DFT results

When rutile (TiO2) is calculated with DFT-PBEsol, the unit-cell edge length a is 4.594 Å, the lattice parameter c is 2.943 Å, the mass density is 4.270 g/cc, the average nearest-neighbor distance is 1.944 Å, the minimum distance from O to its nearest neighbors is 1.944 Å and the maximum first-shell O–neighbour separation r_max is 1.977 Å. Measurements on it find a = 4.587, c = 2.954 Å (rutile, low temperature) and a density of 4.26 g/cm³ (rutile, white pigment).